DFT results

According to r2SCAN meta-GGA, Al8La3C8 (P-3m1) has a net magnetic moment of 0.0 μB/atom.
At the r2SCAN+rVV10 level, W2ZrSrBa2O5N4 (Cc) shows a net magnetic moment of 0.0 μB/atom.
According to DFT (PBEsol), silicon disulfide (P42/nmc) has a net magnetic moment of 0.0 μB/atom.
According to r2SCAN meta-GGA, Y3Mg2AlSi2O12 (I41/acd) has a net magnetic moment of 0.0 μB/atom.
At the HSEsol level, GaAuZn2Te4 (I-42m) shows a net magnetic moment of 0.0 μB/atom.
According to r2SCAN+U, IrNiLa2O6 (P21/c) has a net magnetic moment of 0.1 μB/atom.
At the r2SCAN meta-GGA level, MoTi7N8 (Fm-3m) shows a net magnetic moment of 0.0 μB/atom.
At the r2SCAN+rVV10 level, Y2CaTe4 (R-3m) shows a net magnetic moment of 0.0 μB/atom.